DFT results

r2SCAN with the gap of HSE06, with independent particles predicts that ZnSe has a highest principal long-wave refractive index of 2.46 and an energy of the single oscillator that stands for its dispersion of 5.7 eV.
HSE06 predicts that BaN6 (#11) has a volume of 16.5 Å³/atom.
r²SCAN predicts that Pb5Tl5Na (#8) has a formation energy of -0.05 eV/atom.
r²SCAN predicts that Ga3Ca4Si (#25) has a volume of 25.6 Å³/atom.